Calculations on rhombohedral BaCl2F2Zn (space group R-3m) with HSE06@PBE yield a calculated minimum direct band gap of 5.439 eV.

With HSE06@PBE, we obtain for rhombohedral ordered In0.5Ga0.5S (space group R3m) (keeping the InGaSe2 lattice) a calculated minimum direct band gap of 1.079 eV.

With PET-OMAD-S (machine-learned potential), we obtain for rhombohedral CdInO4Sc (space group R3m) (-2% (11-20) biaxial strain) an average volume per atom of 13.5 A^3/atom.

Calculations on tetragonal AlB3N4 (space group P-4m2) (-3% (110) biaxial strain) with DFT-PBE yield a conduction-band effective mass of 0.47 mₑ.

Calculations on orthorhombic AlGa3La2Ni2 (space group Amm2) with DFT-PBEsol yield an average volume per atom of 19.4 A^3/atom.

With LAK, we obtain for orthorhombic NbO8TiV2 (space group Cmm2) a density of states within about 0.4 eV of the Fermi energy of 0.238 states/eV per atom, a degree of spin polarisation around E_F of 99.80 % and a largest local magnetic moment (spin contribution) of 1.466 Bohr magnetons.

With DFT-r2SCAN, we obtain for L12 FePt3 (keeping the VPt3 lattice) a net magnetic moment μ of 1.18 μB/atom. In experiments on unstrained FePt3 (disordered, Fm-3m), the saturation moment per atom is 1 μB (disordered by plastic deformation, 24.9 at.% Fe).

Calculations on orthorhombic CuInSSe (space group Pmm2) with DFT-PBEsol yield a cell parameter a of 3.992 Å, a lattice constant b of 4.006 Å, a cell length c of 5.605 Å, a D_calc of 5.361 g/cm³, a ⟨d_NN⟩ of 2.371 Å and a shortest Se nearest-neighbour distance of 2.415 Å.

Calculations on orthorhombic HfO3SZr (space group Pmm2) with DFT-PBEsol yield a conduction-band effective mass of 0.62 mₑ.

With DFT-PBEsol, we obtain for tetragonal Ba3NbO7Rh (space group I4mm) an average volume per atom of 14.7 A^3/atom.

With HSE06@PBE, we obtain for paraelectric lithium metatantalate (at 12 gigapascals) a calculated minimum direct band gap of 5.376 eV. In experiments on LiTaO3 (R3c) at ambient pressure, the smallest direct gap is 4.9 eV (298 K).

Calculations on Hf (space group Fm-3m) with DFT-r2SCAN yield a bulk modulus B of 104 GPa. Measurements on Hf (hcp, P63/mmc) find a bulk modulus of 109 GPa (polycrystal, 298 K).